First-principles data

formula, case, method, net moment [μB per atom], expt.
hexagonal Mn₃Ge, under biaxial strain of +2.4% in the (0001) plane, r2SCAN+rVV10, 2.7, "unstrained Mn3Ge (D0_22, I4/mmm): saturation moment per atom 0.23 μB (298 K, composition Mn3.4Ge)"